First-principles data

* LiNb3O8 [C2/c]: PBEsol bulk modulus 103 GPa